Simulation summary

formula, space group, case, method, average DOS within approximately ±0.4 eV of the Fermi level [states/eV per atom]
Y3NiLiCuAl3, P-62c, (0001)-plane biaxial strain: +1.6%, AM05, 0.811